{"formula": "hydroxylated α-cristobalite SiO2(101) (single silanols, 4.9 OH/nm²)", "case": "C atom (in a molecule with no bond to the surface; bonded to 3 H and C; one of 6 alike) of intact adsorbed 2,2,6,6-tetramethyl-3,5-heptanedione (enol), coverage 0.61 per nm²", "xc": "PBEsol ΔSCF on r2SCAN+rVV10 geometries", "remark": "its lab check passed, but had no case like this", "binding energy Eb of the carbon 1s level with respect to the vacuum level of the surface without adsorbates (calibrated to one measured line) [eV]": 290.24}
{"formula": "clean Ru(0001)", "case": "C atom (bonded to 3 H and N; one of 8 alike) of intact adsorbed Hf(NMe2)4, coverage 0.99 per nm²", "xc": "r2SCAN ΔSCF on r2SCAN+rVV10 geometries", "remark": "its lab check passed, but had no case like this", "EB(C 1s) (EF = 0, calibrated to one experimental line) [eV]": 285.51}